Computed values

Si–Ge bond cleavage in Si(GeH3)(OH)2-GeH3 (a cluster model of SiGe) by HF in aqueous solution, no further explicit waters, etchant at 1 mol/L, an alternative to the lowest path found, dissociative path by DLPNO-CCSD(T)/CBS//B3LYP-D4 plus ωB97M-V/SMD solvation (remark: this method missed its lab check; ωB97M-V's barriers for Ge and SiGe are far above those from measured etch rates) → Gibbs energy barrier at 25 °C (largest rise from the reactants or any minimum reached first) 182.5 kJ/mol
Si-O hydrolysis of SiF3-OAl(OH)2(H2O) (Al silicate cluster) aided by H3PO4(aq), 3 added explicit waters, c(etchant) = 1 mol/L, along the associative path by ωB97M-V/SMD//B3LYP-D4 (remark: this method missed its lab check; the metal has fewer neighbors than in many solids, so may react far more easily than its film; the metal may hold too few waters; forms with a further bridge, which can be much lower, were left out) → Gibbs energy barrier at 25 °C (largest rise from the reactants or any minimum reached first) 45.3 kJ/mol, log10 of the Eyring rate per bond in s⁻¹ (25 °C, 1 mol/L of etchant) 4.9
wet-chemical oxidation of the Si-C bond in a SiOCH low-k dielectric (Si(OH)2F-CH3 cluster) by aqueous H2SO5, 3 additional explicit waters, 1 M preassociated etchant, alternative (not the lowest) path, multistep oxidation by ωB97M-V/SMD//B3LYP-D4 (remark: this method missed its lab check; probably too high, as this functional overestimates saddles with a long O-O bond) → Gibbs energy barrier at 25 °C (largest rise from the reactants or any minimum reached first) 149.6 kJ/mol
H3PO4-assisted hydrolysis of the Si–O bond in the silicon oxynitride cluster model Si(NH2)(OH)2-OSiH3 in aqueous solution, 3 added explicit waters, c(etchant) = 1 mol/L, associative path instead of the lowest path located by r2SCAN-D4/SMD//B3LYP-D4 (remark: this method missed its lab check) → Gibbs energy barrier at 25 °C (largest rise from the reactants or any minimum reached first) 57.4 kJ/mol
aqueous Ge-Si oxidation by CH3CO3H (SiGe cluster model: Ge(OH)F2-SiH3), explicit solvation by 3 extra waters, 1 molar etchant, oxidation in more than one elementary step by r2SCAN-D4/SMD//B3LYP-D4 (remark: this method missed its lab check; B3LYP-D4 and ωB97M-V disagree, so the saddle may be misplaced; ωB97M-V's barriers for Ge and SiGe are far above those from measured etch rates) → Gibbs energy barrier at 25 °C (largest rise from the reactants or any minimum reached first, even off the path) 32.5 kJ/mol, log10 of the Eyring rate per bond in s⁻¹ (25 °C, 1 mol/L of etchant) 7.1
aqueous Si-Cl bond hydrolysis in the halogen-etched Si model cluster Si(SiH3)3-Cl, 6 additional explicit water molecules, pure water, direct pathway without an adduct by LC-ωPBE-D3(BJ)/SMD//B3LYP-D4 (remark: this method missed its lab check) → Gibbs energy barrier at 25 °C (largest rise from the reactants or any minimum reached first) 31.1 kJ/mol, log10 of the Eyring rate per bond in s⁻¹ (25 °C, in pure water) 7.4
the aqueous cleavage of the Si-N bond of Si(OH)3-N(CH3)SiH3 (a cluster model of SiCN) by HF with H3O⁺, 3 further explicit waters, etchant at 1 mol/L, its parts already together, associative path by PBE0-D3(BJ)/SMD//B3LYP-D4 (remark: this method missed its lab check; ωB97M-V's Si-N barriers are far below those from measured etch rates) → Gibbs energy barrier at 25 °C (largest rise from the reactants or any minimum reached first) 25.4 kJ/mol, log10 of the Eyring rate per bond in s⁻¹ (25 °C, 1 mol/L of preassociated etchant) 8.3
reaction of Si(OH)3-F with aqueous H3O⁺ that breaks the Si-F bond by acid hydrolysis, no further explicit solvent waters, etchant at 1 M, associative pathway by r2SCAN-D4/SMD//B3LYP-D4 (remark: this method missed its lab check; with so few waters the barrier may be far off) → Gibbs energy barrier at 25 °C (largest rise from the reactants or any minimum reached first) 133.5 kJ/mol, log10 of the Eyring rate per bond in s⁻¹ (25 °C, 1 mol/L of etchant) -10.6
aqueous germanium–germanium bond oxidation in the GeH2(GeH3)–GeH3 cluster model of Ge with HO2⁻ as the oxidant, no further explicit waters, etchant at 1 mol/L, one-step oxidation by ωB97M-V/SMD//B3LYP-D4 (remark: this method missed its lab check; with so few waters the barrier may be far off; ωB97M-V's barriers for Ge and SiGe are far above those from measured etch rates) → Gibbs energy barrier at 25 °C (largest rise from the reactants or any minimum reached first) 88.8 kJ/mol, log10 of the Eyring rate per bond in s⁻¹ (25 °C, 1 mol/L of etchant) -2.8, log10 of the second-order Eyring rate constant per bond in L mol⁻¹ s⁻¹ (25 °C, dilute limit) -2.8
Si–N bond cleavage by aqueous HF2⁻ in the silicon nitride cluster model Si(NH2)2(OH)-NHSiH3, no further explicit waters, etchant at 1 mol/L, an alternative to the lowest path found, associative path by DLPNO-CCSD(T)/CBS//B3LYP-D4 plus ωB97M-V/SMD solvation (remark: this method missed its lab check; with so few waters the barrier may be far off; ωB97M-V's Si-N barriers are far below those from measured etch rates) → Gibbs energy barrier at 25 °C (largest rise from the reactants or any minimum reached first) 96.7 kJ/mol
the aqueous cleavage of the Si-O bond of Si(OH)2F-OSi(OH)3 (a cluster model of SiO2) by HF, no further explicit waters, etchant at 1 mol/L, associative path by PBE0-D3(BJ)/SMD//B3LYP-D4 (remark: this method missed its lab check) → Gibbs energy barrier at 25 °C (largest rise from the reactants or any minimum reached first) 92.3 kJ/mol, log10 of the Eyring rate per bond in s⁻¹ (25 °C, 1 mol/L of etchant) -3.4
aqueous cleavage of the Hf-O bond of HfF3-OSi(OH)3 (a cluster model of a silicate of Hf) by water, +3 explicit H2O, pure H2O, hydrolysis by ωB97M-V/C-PCM//B3LYP-D4 (remark: this method missed its lab check; the metal has fewer neighbors than in many solids, so may react far more easily than its film; the metal may hold too few waters; ωB97M-V's barriers on metals are below measured ones; forms with a further bridge, which can be much lower, were left out) → Gibbs energy barrier at 25 °C (largest rise from the reactants or any minimum reached first) 59.4 kJ/mol, log10 of the Eyring rate per bond in s⁻¹ (25 °C, in pure water) 2.4